LiHSO4 (P21/c): calculated and measured properties

Formation energy: lab: -1143 kJ/mol, or -1.692 eV/atom (formation enthalpy) | calculated: r²SCAN+rVV10 -1.667 eV/atom
Density: lab: 2.123 g/cm³ (286 K); 2.12 g/cm³ | calculated: r²SCAN+rVV10 2.28 g/cm³